First-principles data

According to DFT-PBEsol, Ag-site Ta impurity at the edge dislocation (b = 1/2⟨110⟩) in metallic silver in #225 (slip vector 1/2⟨110⟩ on (111), line sense along ⟨112⟩, one defect per 9.9 Å of dislocation length) has a Ta nearest-neighbour distance at the dislocation core of 2.79 angstrom, a Löwdin charge on Ta at the dislocation core of -0.33 e, a core-centre distance of the minimum-energy site of 6.3 angstrom and an excess Voronoi volume of the lowest-energy site, evaluated in the undecorated dislocation core of -1.3 %.

At the DFT-r2SCAN level, Ta on Si's site at the Si core of the basal 90° Shockley partial in SiC in P63mc (4H polytype, Burgers vector 1/3⟨1-100⟩, line along ⟨11-20⟩, glide plane (0001), core structure: glide set, with the double-period reconstruction, one defect per 12.3 Å of line) shows a shortest interatomic distance to Ta at the core in charge state +1 of 2.04 angstrom, a Löwdin Q(Ta), core site, charge state +1 of 1.28 e, a distance from the dislocation core center to the most stable site, q = +1 of 2.0 angstrom and a ΔV/V (Voronoi) of its most favorable site in the clean core (q = +1) of 8.1 %.